| Formula | Space group | Case | Theory | Remark | Result |
|---|---|---|---|---|---|
| Si | Fd-3m | cleavage through a sheet of As on Si sites in the (100) plane, 1.69 As per nm² or 1 per 4 primitive cells of the plane, neutral cell, cut between atomic planes 1.36 Å apart | r2SCAN meta-GGA | - | largest local moment μ_max for a cleavage gap opened by 1.4 Å without relaxation 0.07 μ_B; largest local moment μ_max for a cleavage gap opened by 2.2 Å without relaxation 0.17 μ_B; largest magnetic moment on any atom after complete rigid separation 0.23 μ_B |
| Rh | Fm-3m | unsupported (111) film with a thickness of 1.1 nm, made, 5 monolayers | r2SCAN meta-GGA | magnetic here, unlike the bulk, perhaps spuriously; functionals differ widely on its moments | max. site magnetic moment 0.29 μ_B; minimum local magnetic moment (negative if antiparallel to the largest) -0.29 μ_B; Σμ_i over all atoms in the 5-atom cell 0.00 μ_B |
| TiN | Fm-3m | freestanding [110]-oriented nanowire, 0.49 nm in diameter,, 6 atoms/cell, cell formula Ti3N3 | PBEsol on rescaled r2SCAN geometries | - | max. site magnetic moment 0.48 μ_B; minimum local magnetic moment (negative if antiparallel to the largest) -0.03 μ_B; Σμ_i over all atoms in the 6-atom cell 0.91 μ_B |
| Ru | P6_3/mmc | freestanding [2-1-10]-oriented nanowire, 0.62 nm in diameter,, 6-atom repeat unit | r2SCAN meta-GGA | magnetic here, unlike the bulk, perhaps spuriously; functionals differ widely on its moments | max. site magnetic moment 0.52 μ_B; minimum local magnetic moment (negative if antiparallel to the largest) -0.18 μ_B; Σμ_i over all atoms in the 6-atom cell 1.80 μ_B |
| RuAl | Pm-3m | free-standing 1.9 nm thick (110) film, 9 atomic layers, with 7.9 O atoms/nm² adsorbed in an ordered layer on the top face | RPBE on rescaled r2SCAN geometries | functionals differ widely on its moments | max. site magnetic moment 0.00 μ_B |
| TaN | P-6m2 | unsupported (11-20) film with a thickness of 1.17 nm, made, 8 monolayers | r2SCAN meta-GGA | magnetic here, unlike the bulk, perhaps spuriously; functionals differ widely on its moments; another spin state competes | max. site magnetic moment 0.46 μ_B; minimum local magnetic moment (negative if antiparallel to the largest) 0.00 μ_B; Σμ_i over all atoms in the 16-atom cell 1.12 μ_B |
| Nb | Im-3m | free-standing 0.79 nm diameter [100] nanowire, 9 atoms per repeat | PBEsol on rescaled r2SCAN geometries | functionals differ widely on its moments | max. site magnetic moment 0.09 μ_B; minimum local magnetic moment (negative if antiparallel to the largest) 0.03 μ_B; Σμ_i over all atoms in the 9-atom cell 0.59 μ_B |
| Os | P6_3/mmc | freestanding [0001]-oriented nanowire, 0.64 nm in diameter,, 10-atom repeat unit | r2SCAN meta-GGA | magnetic here, unlike the bulk, perhaps spuriously; functionals differ widely on its moments | max. site magnetic moment 0.66 μ_B; minimum local magnetic moment (negative if antiparallel to the largest) -0.65 μ_B; Σμ_i over all atoms in the 10-atom cell 0.02 μ_B |